First-principles data

HSE06 on r²SCAN geometries gives an O atom (bonded to 2 Ga and 1 Zn; 3.00 Å from the defect) at interstitial H (charge +1; as a hydroxyl; nearest metals Ga at 2.4 Å, In at 2.6 Å, Zn at 2.8 Å, Ga at 3.2 Å and Zn at 3.3 Å) in InGaZnO4 in a low-density amorphous state at 4.75 g/cm³ (remark: such values missed their lab check; a learned potential made the glass; the sign means little, as η is near 1) a quadrupole coupling C_Q of ¹⁷O of 5.16 MHz.